Compound, Symmetry, System, Theory, Remark, Result
CoRu5Sn6, C2/m, (001) in-plane biaxial strain of -2.4%, HSE06, -, calculated band gap 0.00 eV
AuBe5-type UNi5, -, (001) in-plane biaxial strain of +2%, MACE-MPA-0 (machine-learned potential), without LO-TO splitting, ω_max(Γ) 324 cm⁻¹
Sn4Ge7C5, Pm, -, vdW-DF-C09, doubtful: it includes the strain energy of another functional's geometry, ΔEf 0.56 eV atom⁻¹
Al4NP2As, P3m1, -, GFN1-xTB (tight binding), -, frequency of the lowest Γ-point optical mode (negative values denote imaginary frequencies) 23.76 cm⁻¹
BeCdHgTe3, Cm, -, GLLB-SC, -, conduction-band effective mass 0.10 m_e
Ti5Pd, P4/mmm, -0.8% uniaxial strain along [001], EAM (force field), -, cell volume per atom 17.5 Å^3/atom
Ni8Sb2P, C2/m, -, PBEsol, doubtful: it relaxed to a cell whose proportions differ from the given one's by over 8%, frequency of the lowest Γ-point optical mode (negative values denote imaginary frequencies) 74.24 cm⁻¹
SbPbF7, P-1, at 4 GPa, rVV10, -, conduction-band effective mass 1.23 m_e
VAu2Ag6, C2/m, -, r2SCAN, not the ground state, total magnetic moment per atom 0.34 Bohr magnetons per atom
YLuIn2Al4, P4/mmm, -, HSE06, -, bulk modulus B 72 GPa
AcCd2BiO6, R3, (0001) in-plane biaxial strain of -3.6%, mBJ, -, calculated minimum direct energy gap 2.530 eV
Al6N5As, R3, "(0001) biaxial strain, ε∥ = +1%, ε⊥ = 0", DD-RSH-CAM, -, calculated minimum direct energy gap 3.337 eV